First-principles data

Within r2SCAN+D3(BJ), KClF6 (#148) is found to have an ε(0) of 10.4.

Within GGA-PBEsol, BiIrSr2O6 (#2) (remark: not the ground state) is found to have a longitudinal sound speed in the polycrystalline material of 4.562 km/s, a transverse sound velocity vt of the polycrystalline aggregate of 1.852 km/s and an elastic Debye temperature θD of 258.5 K.

Hg3BeS4 (#121) ((001)-plane biaxial strain: +1%, cell clamped out of plane) was studied in HSE06 hybrid DFT, where its mean nearest-neighbour (NN) spacing equals 2.306 Å, its min. Hg–1NN distance equals 2.566 Å and its maximum first-shell Hg–neighbour separation r_max equals 2.596 Å.

Within GGA-PBEsol, SnAl3Ba2 (#25) is found to have an electrical resistivity at 300 K of 119.5 μΩ cm.

NbTi3C2N2 (I4/mmm) was studied in r2SCAN meta-GGA, where its electrical resistivity at 300 K equals 24.3 μΩ cm.

Within PET-OMat-S (machine-learned potential), Co2Al3 (I4/mmm) is found to have a cell volume per atom of 12.4 Å³/atom.

Within GGA-PBEsol, Cs2CdSe2 (Ibam) is found to have an enthalpy of formation of -1.02 eV per atom.

Within r2SCAN meta-GGA, FeNbO4 (Pnc2) (remark: not the ground state; without LO-TO splitting) is found to have a top zone-centre optical mode of 834 cm^-1. As measured, FeNbO4 (monoclinic, P2/c) has a highest zone-centre phonon of 818 cm⁻¹ (Ag, highest Raman-active mode, Raman spectroscopy).

Within r2SCAN meta-GGA, MoTa4 (#166) (ε = +2.25% along [11-20], all other strain components zero) is found to have a theoretical bandgap of 0.00 eV.

Rh2ZnSi (P4/mmm) was studied in MACE-MPA-0 (machine-learned potential), where its lowest zone-center optical phonon frequency (negative if imaginary) equals 97.80 cm^-1.

Within PET-OMat-S (machine-learned potential), Na2Pb2Se3 (C2/m) (remark: without LO-TO splitting) is found to have a top zone-centre optical mode of 188 cm^-1.

Within PET-OMat-S (machine-learned potential), Ru3CrTa4N4 (#107) is found to have a cell volume per atom of 12.0 Å³/atom.

PdSrP (#194) was studied in r2SCAN meta-GGA, where its density of states within about 0.2 eV of the Fermi energy equals 0.536 states/eV per atom, its isotropically averaged Drude plasma energy equals 4.809 eV, its Drude plasma frequency for light polarized in the basal plane equals 5.857 eV, its mean ρ0 × λ over crystal directions equals 17.21 10⁻¹⁶ Ω m² and its basal-plane ρλ equals 11.88 10⁻¹⁶ Ω m².

2H-vanadium(IV) sulfide (#194) was studied in rVV10, where its net magnetization equals 0.29 Bohr magnetons per atom.

In2Sc2YN5 (#44) was studied in r2SCAN meta-GGA, where its lowest zone-center optical phonon frequency (negative if imaginary) equals 103.1 cm^-1, its lattice thermal conductivity (κxx + κyy + κzz)/3 at 300 K equals 8.131 W m-1 K-1 and its average lattice thermal conductivity of the isotopically pure crystal at 300 K equals 8.134 W m-1 K-1.

ThCs2Cl4IBr (#8) was studied in PET-OMat-S (machine-learned potential), where its lowest zone-center optical phonon frequency (negative if imaginary) equals 17.57 cm^-1.

pyrochlore calcium pyrotantalate (under 2.5 GPa pressure) was studied in GGA-PBEsol, where its lowest zone-center optical phonon frequency (negative if imaginary) equals 52.95 cm^-1, its average ε∞ equals 4.934, its long-wavelength refractive index n∞ averaged over polarisation directions equals 2.221 and its optical birefringence (extraordinary minus ordinary) equals 0.000.

AgLaMg4 (#123) (cell parameters taken from Mg4ScAg) was studied in MACE-MPA-0 (machine-learned potential) (remark: without LO-TO splitting), where its top zone-centre optical mode equals 251 cm^-1.

Within r2SCAN meta-GGA, barium iron tantalate (#225) (remark: not the ground state) is found to have an enthalpy of formation of -2.92 eV per atom.

Within bond-order (force field), ordered CdSe0.5Te0.5 (#160) (uniaxially strained by -1% along [0001]) is found to have a cell volume per atom of 30.5 Å³/atom.

Within DD-r2SCANH, InTlCs2I4 (#10) is found to have a theoretical lowest direct band-gap energy E_dir of 4.410 eV.

Within r2SCAN+D3(BJ), Ca2In2S5 (P-3m1) is found to have a lowest zone-center optical phonon frequency (negative if imaginary) of 30.61 cm^-1.

Within WC, Hf2YB6 (#191) is found to have an enthalpy of formation of -0.91 eV per atom.

Within GGA-PBEsol, ordered TaGe0.5Si1.5 (#5) is found to have a density of states within about 0.2 eV of the Fermi energy of 0.333 states/eV per atom, an arithmetic mean of the Voigt and Reuss shear moduli of 111.2 GPa, a Hill Young's modulus EH of 275.9 GPa, an isotropically averaged Drude plasma energy of 4.189 eV, a mean ρ0 × λ over crystal directions of 16.84 10⁻¹⁶ Ω m² and a νH of 0.241.

Within r2SCAN meta-GGA, PbSnSi2CGe3 (#8) is found to have a lattice constant a of 13.26 Å, a cell parameter along the b axis of 3.932 Å, a unit-cell parameter c of 6.861 Å, a crystal density of 5.757 g/cm3, a mean nearest-neighbour (NN) spacing of 2.240 Å and a cell angle beta (conventional cell) of 99.25 degrees.

Within HISS, Rh2BaSb2 (#139) is found to have a density of states within about 0.2 eV of the Fermi energy of 0.384 states/eV per atom, an arithmetic mean of the Voigt and Reuss shear moduli of 39.47 GPa, a Hill Young's modulus EH of 100.1 GPa, an elastic stiffness coefficient c11 of 139.0 GPa, an elastic stiffness coefficient c12 of 57.97 GPa and an elastic stiffness coefficient c13 of 51.80 GPa.

Within r2SCAN meta-GGA, Y2Mg3O6 (#160) (remark: doubtful) is found to have an effective mass of electrons of 0.69 m_0.

Ga2TeS (P63mc) (+2.4% biaxial strain in the (0001) plane, other dimensions held) was studied in MACE-MPA-0+D3(BJ) (machine-learned potential), where its lowest zone-center optical phonon frequency (negative if imaginary) equals 18.46 cm^-1.

Within AM05, NbVCN (P-6m2) is found to have a net magnetization of 0.05 Bohr magnetons per atom.

GaSr2PO6 (#225) was studied in PET-OMAD-S (machine-learned potential), where its arithmetic mean of the Voigt and Reuss shear moduli equals 119.9 GPa, its Hill Young's modulus EH equals 296.9 GPa, its νH equals 0.238, its longitudinal sound speed in the polycrystalline material equals 7.650 km/s, its transverse sound velocity vt of the polycrystalline aggregate equals 4.486 km/s and its elastic Debye temperature θD equals 679.1 K.

Within GGA-PBEsol, ZnCd4Se2Te3 (#44) is found to have an effective mass of electrons of 0.05 m_0.

Hf3CN2 (#71) was studied in BEEF-vdW, where its enthalpy of formation equals -1.51 eV per atom.